- Mn6Ge2P (space group P-62m, No. 189), neutral Mn-on-Ge antisite defect, supercell size: 27 atoms: r2SCAN DOS near EF (about ±0.4 eV) 0.435 states/eV per atom, spin polarization near the Fermi level -44.40 %, total spin moment ms of the cell 58.93 Bohr magnetons, largest on-site spin moment 3.878 Bohr magnetons
- TaNbMo2C2 (space group P3m1), Sc substituting for Ta, 1 in 4: TM DOS near EF (about ±0.4 eV) 0.391 states/eV per atom